DFT results

Task: estimate the r2SCAN+U result for LiNiIrO4 in Imma.
Answer: N_v at 300 K 4.3e+19 cm^-3, energy offset ΔE to the next same-spin valence band 0.00 eV and energy separation between the spin-up and spin-down valence-band maxima 0.07 eV